Calculated properties

We ran rev-vdW-DF2 on the band of the bend of OH bonded to Si (mixed with the Si-O stretch of OH bonded to Si; motion of the slab's own bonds; the 3rd highest in wavenumber of 3 such; 2 modes per cell) at the reacting site before the step Zr-O-H* + HfCl4 → Zr-O-HfCl3* + HCl (earlier: ZrCl4 binds at O-H and loses Cl as HCl, then H2O replaces the grafted group's Cl with OH, releasing HCl (three times)) on α-cristobalite SiO2(101) slab bearing 4.9 single silanols (≡Si-OH) per square nanometer of surface (1.6 nm² cell) (remark: not checked against measurements) and found that its integrated IR absorption intensity per cell, polarised along the surface normal is 1.6 km/mol.